With DFT-HSE06, we obtain for a rhombohedral O7PV3(11-20) slab (R3m) (film 8.0 angstroms in thickness) a mean nearest-neighbour (NN) spacing of 1.714 Å, a slab thickness between the outermost nuclei of 7.227 Å and a smallest interatomic separation of 1.512 Å.
With DFT-HSE06, we obtain for triclinic FMg3Nb2O7 (P1) (dopants on nearby sites) a calculated widest DOS gap near the Fermi level EF of 3.295 eV, a calculated energy of the lowest unoccupied state relative to the highest occupied state of 1.821 eV, a total spin moment per cell of 2 μ_B and a largest local magnetic moment (spin contribution) of 0.745 μ_B.
With DFT-r2SCAN, we obtain for Sc3VO6 (R-3) an enthalpy of formation of -3.56 eV/atom.
With DFT-HSE06, we obtain for rhombohedral Ba2LaO6Ta (R-3) a calculated widest DOS gap near the Fermi level EF of 5.184 eV and a calculated energy of the lowest unoccupied state relative to the highest occupied state of 5.184 eV.
With DFT (LDA), we obtain for a neutral Hg antisite on the Sn site in triclinic Cs2Hg2SnTe4 (P-1) (pure-element reservoirs, 36-atom supercell) (remark: doubtful: it includes the strain energy of another functional's geometry) a formation energy E_f of 0.69 eV.
With PET-OMat-S (machine-learned potential), we obtain for tetragonal BaSb2Zn2 (P4/nmm) a bulk modulus K of 44 GPa.
Calculations on an orthorhombic CaIn2Pd(001) slab (Cmcm) (film 11.6 angstroms in thickness) with DFT-r2SCAN yield a surface energy γ of 1.11 J/m2.
Calculations on rhombohedral CrCu2S8Ti3 (R-3m) with DFT-HSE06 (remark: not the ground state) yield an electronic density of states near the Fermi level (within about 0.4 eV) of 0.181 states/eV per atom and a largest local magnetic moment (spin contribution) of 2.917 μ_B.
Calculations on the (100) surface of CaGa3Al (I4mm) (10.8 Å film) with DFT-r2SCAN yield a work function Φ of 3.92 eV.
With DFT-PBEsol, we obtain for a trigonal Hg3S2Se(11-20) slab (P3m1) (film 4.2 angstroms in thickness) a calculated smallest valence-to-conduction band gap at the same k-point of 1.171 eV.
Calculations on a monoclinic AgNiSe3(010) slab (C2/m) (film 5.8 angstroms in thickness) with DFT-HSE06 yield an ionization potential of 5.73 eV.
With PBEsol+DMFT, we obtain for orthorhombic Al2Mn (Cmcm) (remark: not the ground state) a largest lasting magnetic moment of any d shell in the paramagnetic regime of 1.978 μ_B and a max. instantaneous d moment of 2.600 μ_B.
With DFT-PBEsol, we obtain for a hexagonal B3Ir(11-20) slab (P-6m2) (film 4.4 angstroms in thickness) a surface energy γ of 2.33 J/m2.
Calculations on a neutral Nb vacancy defect (next to 4 As and 2 P) in monoclinic AsNb2P (Pc) (32-atom host supercell) with DFT-PBEsol yield a mean radial shift ⟨Δr⟩ of the defect's first neighbours (negative if inward) of -0.065 Å and a largest atomic shift in the host crystal of 0.122 Å.
With HSEsol, we obtain for a monoclinic CaPZn(100) slab (C2/m) (film 9.6 angstroms in thickness) a work function Φ of 3.23 eV.
With DFT-r2SCAN, we obtain for a Ca substitutional on Sr (site 2 of 2) in rhombohedral CuSiSr2 (R3m) (on 1 of 26 sublattice sites) a substitution energy of -0.06 eV.
Calculations on tetragonal GeLaPRu2 (I4mm) with OFR2 (remark: doubtful: it includes the strain energy of another functional's geometry) yield an enthalpy of formation of -0.91 eV/atom.
With Hartree-Fock, we obtain for an Y substitutional on Mg in chalcopyrite As2MgSi (on 1 of 16 sublattice sites) (remark: doubtful) a total spin moment per cell of 1 μ_B.
With r2SCAN+SOC, we obtain for monoclinic Cu2GeHgS3Se (Cm) (remark: doubtful: it includes the strain energy of another functional's geometry) an enthalpy of formation of -0.37 eV/atom.
Calculations on tetragonal Ag5HfMg4 (P4/mmm) with SevenNet-l3i5 (machine-learned potential) yield a second-order elastic constant C44 of 30.29 GPa, a ν (Hill average) of 0.387, a polycrystalline P-wave velocity of 3.676 km/s, a vt (polycrystal) of 1.580 km/s and a Debye temperature derived from elastic moduli of 200.2 K.
With r2SCAN+SOC, we obtain for a neutral Al vacancy defect (site 1 of 6) in monoclinic Al8BaCa3 (Cm) (pure-element reservoirs, 36-atom supercell) (remark: doubtful: it includes the strain energy of another functional's geometry) a formation energy E_f of 0.89 eV.
Calculations on a Ta substitutional on Hf in tetragonal Cu3HfTi (P4/nmm) (on 1 of 8 sublattice sites) with OFR2 (remark: doubtful: it includes the strain energy of another functional's geometry) yield a substitution energy of 0.80 eV.
With SCAN, we obtain for a neutral Co antisite on the Si site in tetragonal CaCo2PSi (I4mm) (pure-element reservoirs, 25-atom supercell) (remark: doubtful: it includes the strain energy of another functional's geometry) a formation energy E_f of 2.46 eV.
Calculations on trigonal Al3Pt2 (P-3m1) with optB88-vdW yield an electronic density of states near the Fermi level (within about 0.4 eV) of 0.185 states/eV per atom.
Calculations on a Pt substitutional on Ir in cubic IrSn2 (Fm-3m) (on 1 of 8 sublattice sites) with DFT-HSE06 yield a substitution energy of -0.69 eV.
Calculations on a tetragonal MoO6Sc2(001) slab (P42/mnm) (film 9.3 angstroms in thickness) with HISS yield an ionization potential of 5.93 eV.
With MACE-MPA-0 (machine-learned potential), we obtain for monoclinic Ca2HfO6Pb (P21/c) an enthalpy of formation of -2.72 eV/atom.
With DFT (LDA), we obtain for the (100) surface of Sr2Cu2ZnO2S2 (I4/mmm) (6.0 Å film) (remark: doubtful: it includes the strain energy of another functional's geometry) a surface energy γ of 0.98 J/m2.
Calculations on a neutral Au vacancy defect (site 3 of 3) in orthorhombic Au5Cu6Ni (Cmmm) (pure-element reservoirs, 36-atom supercell) with DFT-PBEsol yield a formation energy E_f of 1.19 eV.
With GAM, we obtain for trigonal N6NbTi4Zr (P3m1) an electronic density of states near the Fermi level (within about 0.4 eV) of 0.434 states/eV per atom.
With DFT-PBEsol, we obtain for a neutral O interstitial in Y2Fe3Al (R-3m) (24-atom cell) an electronic density of states near the Fermi level (within about 0.4 eV) of 0.919 states/eV per atom, a spin polarization around the Fermi energy of -18.97 %, a total spin moment per cell of 13.26 μ_B and a largest local magnetic moment (spin contribution) of 1.594 μ_B.
Calculations on an orthorhombic Al3AsGa2P4(010) slab (Imm2) (film 7.8 angstroms in thickness) with PET-OMat-S+D3(BJ) (machine-learned potential) yield a surface energy γ of 1.05 J/m2.